Computed values

At the r2SCAN-D4//ωB97X-D3(BJ) level, the gas-phase protolysis Al(CH3CH(CH3)O)(CH3)2 + CH3OH → Al(CH3CH(CH3)O)(CH3O)(CH3) + CH4 shows an enthalpy change from reactants to products at 298 K of -141.4 kJ/mol.
According to PBE0-D3(BJ)//ωB97X-D3(BJ), the homogeneous gas-phase protolytic reaction between WO₂(NH₂)Cl and NH₃ producing WO₂(NH₂)₂ and HCl (remark: the same calculation in ωB97M-V missed its lab check on transition metals' reaction enthalpies) has an enthalpy change from reactants to products at 298 K of 54.6 kJ/mol.
According to ωB97M-V//ωB97X-D3(BJ), the gas-phase protolysis Sn(CH3)(NH2)3 + NH3 → Sn(NH2)4 + CH4 has an enthalpy change from reactants to products at 298 K of -23.7 kJ/mol, a Gibbs free energy change for the reaction at 100 °C and 1 bar of -13.9 kJ/mol, a Gibbs free energy change for the reaction at 200 °C and 1 bar of -11.7 kJ/mol, a Gibbs free energy change for the reaction at 300 °C and 1 bar of -9.6 kJ/mol and a Gibbs free energy change for the reaction at 400 °C and 1 bar of -7.6 kJ/mol.
At the CCSD(T)//ωB97X-D3(BJ) level, MoO₂F₂ + SiCl₃ → MoO₂F + SiCl₃F (abstraction, gas phase) (remark: the same calculation in ωB97M-V missed its lab check on transition metals' reaction enthalpies) shows an enthalpy change from reactants to products at 298 K of -107.4 kJ/mol.